Q: What does HSE06 with independent particles, at long wavelengths give for Cs2NbF6 (P-3m1)?
A: The long-wave birefringence by independent particles on HSE06's bands is 0.014 and the long-wave refractive index by independent particles on HSE06's bands is 1.53.

Task: estimate the r2SCAN+D4, with independent particles result for trigonal bismuth monotelluride (P3̄m1).
Answer: film's extinction coefficient k at 193 nm 1.05 and film's refractive index n at 193 nm 1.21

Task: estimate the r2SCAN+U+rVV10 result for monoclinic CuNbO₃ (C2/m).
Answer: bulk modulus 57 GPa

Task: estimate the r2SCAN result for the (101̄7) surface plane of rhombohedral Hf₂NbC (R3̄m) (remark: perhaps lowered by a distortion).
Answer: surface energy 1.76 J/m²

Q: What does r2SCAN give for orthorhombic Sc₃RuC₄ (Immm)?
A: The mean ε2 of the transitions between bands from 800 to 2500 nm is 14.1, the mean absorption of a small sphere in water from 700 to 1350 nm is 4.0 μm² per μm³ and the mean absorption of a small sphere in water from 400 to 700 nm is 13.2 μm² per μm³.

Task: estimate the r2SCAN, with independent particles result for tetragonal Zr₅BN₄ (I4/m).
Answer: film's extinction coefficient k at 365 nm 1.22 and film's refractive index n at 365 nm 2.32

Q: What does r2SCAN give for orthorhombic Mn₃FeGe₂ (Ibam)?
A: The density is 6.94 g/cm³, the energy above competing phases is 7 meV/atom, the cohesive energy is 3.85 eV/atom and the states at Fermi level is 0.71 per eV per atom.

Q: What does HSE06, with r2SCAN's spin-orbit correction give for monoclinic TlTeI₃ (P2₁/c) (wavelength: 355, thickness: 2000, diameter: 50, bias: 3, gap: HSE06, bands: semilocal)?
A: The calculated band gap in the photodiode is 1.67 eV.

Q: What does r2SCAN+rVV10 give for trigonal BaBi₂O₆ (P3̄1m)?
A: The formation energy is -1.55 eV per atom.

Task: estimate the r2SCAN result for tetragonal Mg₂CdZn₂S₅ (I4̄m2).
Answer: density 3.43 g/cm³, energy above competing phases 26 meV/atom and cohesive energy 3.42 eV/atom

Task: estimate the r2SCAN0 result for triclinic S12A7 (P1).
Answer: static dielectric constant 6.5

Q: What does r2SCAN+rVV10, with independent particles give for InBi (F-43m)?
A: The film's extinction coefficient k at 365 nm is 3.07 and the film's refractive index n at 365 nm is 3.61.

Task: estimate the r2SCAN result for rhombohedral ZrTa₃C₄ (R3̄m).
Answer: magnetic moment 0.00 μB per atom

Task: estimate the r2SCAN result for rhombohedral CdGa₁₀O₁₆ (R3m).
Answer: calculated band gap 2.57 eV

Task: estimate the r2SCAN result for tetragonal CuInGeSe₄ (I4̄).
Answer: formation energy -0.46 eV per atom

Task: estimate the r2SCAN result for hexagonal Lu₃Co₁₁B₄ (P6/mmm).
Answer: calculated band gap 0.00 eV